First-principles data

| Compound | Space group | Theory | Result |
|---|---|---|---|
| Mn2Fe5GaN8 | I-4m2 | r²SCAN | decomposition energy (negative if stable) 78 meV/atom; density of states at the Fermi energy 0.26 per eV per atom |
| Al2N | Pmn2_1 | r²SCAN | decomposition energy (negative if stable) 49 meV/atom |
| ZrSi2N4 | R-3 | r²SCAN | decomposition energy (negative if stable) 84 meV/atom |
| CuZn2MnInO5 | R3m | r2SCAN+U | decomposition energy (negative if stable) 39 meV/atom |